r2SCAN+rVV10 predicts that hexagonal RbKTe2 in No. 189 has a net moment of 0.00 μB/atom.
r²SCAN gives SmBiNb2O8 in C2 a density of 7.13 g/cm³ and an energy above competing phases of 10 meV/atom.
r2SCANh predicts that tetragonal KCa3NbN4 in No. 88 has a net moment of 0.00 μB/atom.
a switching path (energies and Berry phases in r2SCAN+rVV10) gives monoclinic KLaGeSe4 in No. 4 an ideal switching field of 4.4 MV/cm.
r²SCAN gives orthorhombic BaSi2As2Te2 in No. 66 a volume of 32.1 Å³/atom.
r²SCAN predicts that monoclinic Ca2P2O7 (dicalcium pyrophosphate) in No. 12 (remark: without LO-TO splitting) has a top optical phonon of 1105 cm-1.
LDA gives HgTaS2 in P-6m2 a theoretical band gap of 0.00 eV.
GGA-PBEsol gives Ac2RuZn in Amm2 a net moment of 0.00 μB/atom.
PBEsol, fully quasi-harmonic predicts that hexagonal Zr3Ir3BeP2 in No. 189 has a mean linear thermal expansion at 300 K in the full quasi-harmonic approximation by PBEsol of 7.3 10⁻⁶/K.
r2SCAN, from the Fermi surface gives tetragonal CsRh2PbBi in No. 129 a mean plasma frequency of 2.73 eV.
r²SCAN gives Heusler LaCu2In an energy of formation of -0.30 eV/atom.
r2SCAN+D4 predicts that orthorhombic ZrO(SO4) (zirconium oxysulfate) in No. 63 has an energy above competing phases of 20 meV/atom.
r2SCAN+rVV10 with independent particles and r2SCAN+rVV10's gap, at long wavelengths gives monoclinic TlPb2S2Br in No. 12 (gap: own, wavelength: 589, thickness: 500) a long-wave refractive index by independent particles of 3.01 and a long-wave birefringence by independent particles of 0.186.
rev-vdW-DF2 predicts that TaTeS in R3m has an energy of formation of -0.70 eV/atom.
DD-r2SCANH with spin-orbit coupling gives LiLu2O2N in P-3m1 an excess of the least direct gap over the band gap by DD-r2SCANH of 0.68 eV.
GGA-PBEsol gives hexagonal WBeB in No. 194 a volume of 9.2 Å³/atom.